Crystal  Space group  System  Theory  Remark  Result
(0001)-oriented hexagonal Hf2Sn surface  P63/mmc, #194  -  r2SCAN+rVV10  -  surface energy 1.91 J/m²
orthorhombic Ca3Ti2O7  Cmcm, #63  -  r2SCAN with the gap of HSE06, with independent particles  -  highest principal long-wave refractive index 2.14; energy of the single oscillator that stands for its dispersion 7.6 eV
trigonal Zn4Ta2O9  P-3c1, #165  -  HSE06, on the structure from r2SCAN  -  electronic permittivity in HSE06 4.18
trigonal Fe3Co4Ge2  P-3m1, #164  -  r2SCAN  -  energy of formation -0.16 eV per atom
tetragonal BeAl2SiN4  I-42m, #121  temperature: 300  HSE06  -  lattice thermal conductivity in its best direction at 300 K by the Boltzmann equation in HSE06 126.75 W/(m K); mean lattice thermal conductivity with one isotope of each element at 300 K by the Boltzmann equation in HSE06 115.27 W/(m K); share of the heat-carrying phonons' scattering that is by four-phonon collisions at 300 K by the Boltzmann equation in HSE06 2.3 %; free path beyond which half of the heat is carried at 300 K by the Boltzmann equation in HSE06 135.3 nm; lattice thermal conductivity along a at 300 K by the Boltzmann equation in HSE06 107.74 W/(m K); lattice thermal conductivity along b at 300 K by the Boltzmann equation in HSE06 107.74 W/(m K)
cubic Ca6ZrSe8  Fm-3m, #225  -  HSE06  -  theoretical band gap 2.54 eV
tetragonal NbO(AsO4)  P4/n, #85  -  r2SCAN+rVV10  -  bulk modulus 67 GPa
Mg2Ag6In  P42/mnm  -  Meep, on r2SCAN  -  wire-grid extinction ratio at 365 nm 18.9 dB; wire-grid transmittance at 365 nm 68 %
CoRuF6  R-3  -  r2SCAN with the gap of HSE06, with independent particles  -  film's extinction coefficient k at 193 nm 0.82; film's refractive index n at 193 nm 1.75
cubic CuMn2Te4  Fd-3m, #227  -  r2SCAN  -  bulk modulus 54 GPa
cubic Zr3TaC4  Pm-3m, #221  -  linear response in r2SCAN  -  electron-phonon coupling λ 0.48
(001)-oriented orthorhombic YMoN3 surface  Pna21, #33  -  r2SCAN+rVV10  may be polar  surface energy 1.95 J/m²